Calculated properties

Q: What does rev-vdW-DF2 give for CaCdSn (space group P-62m)?
A: The net spin moment is 0.00 μB per atom.

Q: What does r2SCAN+rVV10 give for Mg3Hg2Se5 (space group I-4m2)?
A: The net spin moment is 0.00 μB per atom.

Task: estimate the r²SCAN result for Sr3Ga4 (space group Immm).
Answer: net spin moment 0.00 μB per atom

Task: estimate the r²SCAN result for SrP2O6 (space group P21/c).
Answer: net spin moment 0.00 μB per atom

Task: estimate the r2SCAN+rVV10 result for BaCdAsH (space group P4/nmm).
Answer: net spin moment 0.00 μB per atom

Task: estimate the r²SCAN result for ZrNbSb (space group Pnma).
Answer: net spin moment 0.00 μB per atom

Task: estimate the r²SCAN result for Ag7Al3 (space group C2/m).
Answer: net spin moment 0.00 μB per atom

Q: What does r²SCAN give for MgBe2N2 (space group P-3m1)?
A: The net spin moment is 0.00 μB per atom.